First-principles data

TiPdGe (F-43m)
functional: r2SCAN
theoretical band gap: 0.75 eV

triclinic rubidium molybdenum oxide Rb7Mo3O13 (P-1)
functional: r2SCAN+U
density: 3.72 g/cm³
energy above competing phases: 38 meV/atom